Calculated properties

amorphous InGaZnO4 cooled from the melt at 270 K/ps, O atom (bonded to 3 In and 1 Zn at 1.88 to 2.49 Å), pristine, quenched model 4 / LAK on r²SCAN geometries (remark: such values missed their lab check; a learned potential made the glass) / ¹⁷O C_Q -2.06 MHz